r2SCAN run on tetragonal calcium hafnate (I4/mcm) finished: hole effective mass mh* in the (001) plane = 0.77 m_e
r2SCAN+rVV10 run on Ba2Au4SnBi3 (P-4m2) finished: λ_dip (reflectance) = 440 nm, reflectivity at the dip wavelength = 48 %
r2SCAN run on Mo2Pd3 (I4/mmm) finished: R(450 nm) = 58 %, R(550 nm) = 64 %, R(633 nm) = 67 %, R(650 nm) = 68 %
r2SCAN run on trigonal CsRbSeF₆ (P3m1) finished: energy offset between the first and second valence bands = 1.90 eV